First-principles data

a Si dangling bond (backed by two O and one Si) near the interface of SiO2 on Si0.75Ge0.25(110) strained to Si, 1.4 Å into the amorphous SiO2 from interface 1, total charge 0, reaction: Si-H → bare Si + H in a nearby bond
functional: r2SCAN + harmonic transition-state theory
remark: one path at one site in one model; the bonds that change differ from those named; a lower spin state wasn't relaxed; only H's modes are counted, with one too many at the saddle; no tunnelling; the same calculation in HSE06 missed its lab check
H/D KIE for the forward step at 125 °C: 1.6
H/D KIE for the forward step at 400 °C: 1.2
reverse H/D kinetic isotope effect at 125 °C: 1.4
reverse H/D kinetic isotope effect at 400 °C: 1.2